DFT results

YTaO4 (P2_1) was studied in MACE-MPA-0 (machine-learned potential), where its elastic Debye temperature equals 459.7 K.

Within PET-OMAD-S (machine-learned potential), SnSi4CGe4 (Imm2) is found to have an elastic Debye temperature of 390.2 K.